DFT results

formula  symmetry  system  theory  result
CsRb3Li2Sb2  Pm  -  r2SCAN meta-GGA  volume 40.7 Å³ per atom
Cd2Hg2ZnTe5  I-4m2  (100) surface, 4.5 Å film  r2SCAN meta-GGA  surface energy per unit area 0.19 J/m²